First-principles data

| Compound | Symmetry | System | Theory | Remark | Result |
|---|---|---|---|---|---|
| hexagonal CsMgBr3 (cesium magnesium bromide) | P63/mmc | (10-10) face, film 19.6 angstroms in thickness | MS-PBEl | - | valence band maximum below the vacuum level 5.86 eV |
| monoclinic ScInTe3 | Cc | substitutional Mn on the Sc site, 1 out of 6 | PBE0 | doubtful: the moment doesn't fit the electron count, so bands are partly filled on this k-mesh | calculated largest eigenvalue gap in the neighborhood of the Fermi level 1.137 eV; calculated highest occupied to lowest unoccupied eigenvalue gap 0.000 eV; cell spin magnetic moment 4.25 μ_B; largest single-site spin moment (m_max) 4.370 μ_B |
| CaMg3Zn | P21/m | - | PET-MAD-S 1.6 (machine-learned potential) | - | formation energy per atom -0.14 eV atom⁻¹ |
| monoclinic TiCo2NiSi2 | P21/m | - | r²SCAN | - | a-axis length 5.621 Å; cell length b 3.623 Å; cell parameter along the c axis 6.912 Å; theoretical density 6.622 g/cc; mean NN distance 2.312 Å; cell angle beta (conventional cell) 91.30 degrees |
| cubic Mn2FeAl | F-43m | neutral antisite Mn on the Fe sublattice, relative to the pure elements, supercell of 32 atoms | MACE-MPA-0 (machine-learned potential) | - | defect formation enthalpy ΔH_f 0.08 eV |
| Na2AuSb | Cmcm | As substituting for Sb, 1 in 8 | r²SCAN | - | ΔE_sub -0.11 eV |
| tetragonal Mg2Sc2Au3Zn | P-4m2 | substitutional In on the Mg site, 1 out of 8 | r²SCAN | - | electronic density of states near the Fermi level (within about 0.4 eV) 0.449 states/eV per atom |
| tetragonal HfCoSi | P4/nmm | (100) face, film 9.2 angstroms in thickness | HSE | - | electronic density of states near the Fermi level (within about 0.2 eV) 0.329 states/eV per atom |
| trigonal NbS (niobium monosulfide) | P3m1 | substitutional Si on the Nb site, 1 out of 18 | r²SCAN | - | ΔE_sub 3.18 eV |
| 4H(b)-tantalum diselenide | - | substitutional Sn on the Se site (site 2 of 2), 1 out of 24 | HSE06+D3(BJ) | doubtful: it includes the strain energy of another functional's geometry | ΔE_sub 2.29 eV |
| orthorhombic RbNbS3 | Cmc21 | - | HSE | doubtful: the cells may differ in a second way, such as a distortion that only some of them made, so their differences needn't come from the stated change | calculated band-gap energy 0.17 eV |
| Pd4Si | P4/nbm | (100) surface, 11.0 Å film | HISS | - | WF 4.33 eV |
| Hf2ZrPbS4Te4 | - | sheet | r²SCAN | - | WF 5.83 eV |
| orthorhombic Ti3Nb | Amm2 | (010) face, film 4.7 angstroms in thickness | r²SCAN | - | E_surf 1.93 J/m2 |
| trigonal ordered GaSe0.625S0.375 | P3m1 | neutral Se vacancy (site 2 of 5), relative to the pure elements, supercell of 48 atoms | rVV10 | - | defect formation enthalpy ΔH_f 2.45 eV |
| hexagonal CsMo3S3 | P63/m | (0001) face, film 8.8 angstroms in thickness | r²SCAN | doubtful: the gap is so narrow that the bands may be crossed or inverted | calculated band-gap energy 0.14 eV |
| hexagonal Ag5Se | P-62m | (10-10) face, film 4.4 angstroms in thickness | HSE | doubtful: it includes the strain energy of another functional's geometry | E_surf 0.82 J/m2 |
| orthorhombic Ba4GeP | Fddd | neutral P vacancy, relative to the pure elements, supercell of 24 atoms | HSE | doubtful: it includes the strain energy of another functional's geometry | defect formation enthalpy ΔH_f 3.46 eV |
| trigonal TlCdInBr6 | P312 | (11-20) face, film 10.5 angstroms in thickness | SG4 | - | CBM depth below vacuum 3.86 eV |
| hexagonal Mg3Y3PtSi2 | P-62m | (10-10) face, film 12.4 angstroms in thickness | GGA-PBEsol | - | WF 2.98 eV |
| monoclinic CsVAs2S7 | C2 | - | PBEsol+DMFT | - | calculated band-gap energy 0.28 eV |
| trigonal Hf2Nb4CN5 | P3m1 | neutral N vacancy (site 1 of 5), relative to the pure elements, supercell of 48 atoms | GGA-PBEsol | - | defect formation enthalpy ΔH_f 2.64 eV |
| cubic NbRhNi4 | F-43m | substitutional Ta on the Nb site, 1 out of 4 | r²SCAN | - | a-axis length 6.596 Å; average distance from the dopant site to its 16 nearest neighbors 2.763 Å; ΔV/V (per-atom volumes) -0.079 % |
| Ca4PBr5 | C2/m | - | HSE | - | calculated largest eigenvalue gap in the neighborhood of the Fermi level 2.997 eV; calculated highest occupied to lowest unoccupied eigenvalue gap 2.997 eV |